Simulation summary

Formula, Symmetry, Theory, Electron-phonon coupling constant λ
YSbTe, P4/nmm, linear response in PBEsol, 0.41
BiTa2S4, R-3m, linear response in PBEsol, 0.70
Li2Ge, P-3m1, linear response in PBEsol, 0.49
ScTiMo2C4, P-3m1, linear response in r2SCAN, 1.36
Ta2Nb, P-3m1, linear response in PBEsol, 0.92
MoBeB, P-6m2, linear response in PBEsol, 0.27
Li2AgB, P-3m1, linear response in PBEsol, 0.33
Sr2GaSn, Amm2, linear response in PBEsol, 0.22
MgCu2-type BaPt2, -, linear response in PBEsol, 0.34
Pd2Bi2Sb, R3m, linear response in PBEsol, 0.84
milotaite (PdSbSe), -, linear response in PBEsol, 0.38
BaMoOsP2, I-4m2, linear response in PBEsol, 0.58